{"compound": "Rb2PdO2", "space_group": "Immm", "system": "(010) surface, 6.1 Å film", "method": "HSE12s", "ionization potential [eV]": 1.95}
{"compound": "Mn3Co4Ga", "space_group": "#139", "method": "SevenNet-l3i5 (machine-learned potential)", "atomic volume [Å³/atom]": 11.8}
{"compound": "WVMo2Se8", "space_group": "Cm", "method": "MACE-MPA-0 (machine-learned potential)", "remark": "doubtful: it includes the strain energy of another functional's geometry", "formation energy per atom [eV/atom]": -0.63}
{"compound": "Sc3Pd2Zn7", "space_group": "C2/m", "method": "N12", "density of states within about 0.4 eV of the Fermi energy [states/eV per atom]": 0.780}
{"compound": "TlFeSe2", "space_group": "C2/m", "system": "(100) surface, 10.3 Å film", "method": "r²SCAN", "remark": "not the ground state; doubtful", "density of states within about 0.2 eV of the Fermi energy [states/eV per atom]": 0.774}
{"compound": "cobalt sulfarsenide(010) slab", "space_group": "#31", "system": "18.1 Å thick film", "method": "mBEEF", "calculated bandgap energy [eV]": 0.00, "lab value": "bulk CoAsS (cobaltite, Pca21): band gap 0.75 eV (298 K)"}
{"compound": "In6GaSn2(100) slab", "space_group": "#12", "system": "12.4 Å thick film", "method": "HSE06", "calculated bandgap energy [eV]": 0.00}
{"compound": "Sr4Al2InPbBi8", "space_group": "#25", "method": "TM", "calculated bandgap energy [eV]": 0.00}